[r2SCAN+rVV10] a single Co adatom on Al(111) with Ag in a quarter of its top layer (remark: a lower site may have been missed; the adatom is metastable, as it's lower once it enters or rearranges the surface; functionals disagree on its spin; the added element's arrangement is assumed): energy change on exchange with a surface atom = -1.366 eV
[r2SCAN+rVV10] single adatom of W on Cu(111) with one quarter of its top-layer sites taken by Au (remark: the added element's arrangement is assumed): energy change on exchange with a surface atom = -1.615 eV